CaV2PdO8 (P-3, #147), constrained to the BaV2PdO8 lattice / DFT (PBEsol) / lowest Γ-point phonon frequency excluding acoustic modes (imaginary reported as negative): -117.8 cm⁻¹ / mean clamped-ion dielectric constant: 5.770 / polarization-averaged long-wavelength refractive index: 2.402 / birefringence (ne − no): -0.257
SrMg3Ag2 (P6/mmm, #191) / DFT (PBEsol) / C33: 83.77 GPa / C44: 23.98 GPa / unscreened plasma energy averaged over polarisation directions: 5.904 eV / ħω_p,ab: 5.337 eV / c-axis Drude plasma frequency: 6.900 eV / orientationally averaged ρλ figure of merit: 11.57 10⁻¹⁶ Ω m²
keutschite (AgCu2AsS4) / r2SCAN meta-GGA / harmonic mean of the directional hole effective masses: 0.214 m_e
SrTiCl6 (R-3m, #166) / r2SCAN meta-GGA / static relative permittivity: 6.3
PdPtH6 (R-3) / r2SCAN meta-GGA (remark: without LO-TO splitting) / top zone-centre optical mode: 2064 cm⁻¹
ordered Ga0.75Al0.25P (P-4m2, #115), +1.5% biaxial strain parallel to (001) / LAK / volume per atom: 21.3 Å^3/atom
Cd2Be3S2Te3 (R3m, #160) / PET-OMAD-S+D3(BJ) (machine-learned potential) / lowest Γ-point phonon frequency excluding acoustic modes (imaginary reported as negative): 29.50 cm⁻¹
AlIr2Sn2 (P-3m1, #164) / HSE06 hybrid DFT / bulk modulus K: 168 GPa
TaVIr2O8 (Immm), +1% biaxial strain in the (001) plane, other dimensions held / AM05 / net spin moment: 0.08 μ_B/atom
Ba2ZrFeO6 (Fm-3m, #225) / SCAN / net spin moment: 0.20 μ_B/atom
ordered Cd0.2Hg0.8Se0.2Te0.8 (R3m, #160), (11-20)-plane biaxial strain: +4.5%, cell clamped out of plane / r2SCAN meta-GGA / strain-induced change in total energy: 36.13 meV atom⁻¹ / direction-averaged in-plane stress σip (positive for tension): 3.329 GPa
MgRhCu2 (I4/mmm, #139) / MACE-MPA-0 (machine-learned potential) (remark: doubtful: it relaxed to a cell whose proportions differ from the given one's by over 8%) / C44: 71.03 GPa / Poisson's ratio from the Hill-averaged bulk and shear moduli: 0.334 / polycrystalline longitudinal sound velocity: 4.780 km s⁻¹ / vt (polycrystal): 2.386 km s⁻¹ / elastic Debye temperature θD: 332.2 K